Calculated properties

| Compound | Symmetry | Case | Functional | Remark | Result |
|---|---|---|---|---|---|
| the second intermediate in the aqueous cleavage of the Si-O bond of Si(OH)F2-OSiH3 (a cluster model of SiO2) by NH2OH (by its O) | - | 3 further explicit waters, etchant at 1 mol/L, associative path; at this point: adduct | ωB97M-V/SMD//B3LYP-D4 | - | Wiberg bond index of the Si–O bond to the leaving group 0.56; q_IAO(central Si) 1.90 e; net atomic charge of the leaving O from IAO population analysis -1.04 e |
| ZrMoGe | Pnma | r²SCAN meta-GGA geometry, axes labelled c, a, b from longest to shortest | PBEsol + Boltzmann transport with a constant relaxation time | the same calculation in r2SCAN missed its lab check on Hall coefficients for a constant mean free path; a component's sign depends on the scattering that is assumed | ordinary low-field Hall coefficient RH for B ∥ a at 295 K (negative for electrons) -0.596 ×10⁻¹⁰ m³/C; initial slope dρ_H/dB of the ordinary Hall resistivity for B ∥ b at 295 K (negative if electron-like) -5.05 ×10⁻¹⁰ m³/C; ordinary Hall coefficient R0 in the low-field limit (T = 295 K, H ∥ c, negative for electrons) -1.13 ×10⁻¹⁰ m³/C; direction-averaged initial slope dρ_H/dB of the ordinary Hall resistivity at 295 K (negative if electron-like) -2.26 ×10⁻¹⁰ m³/C |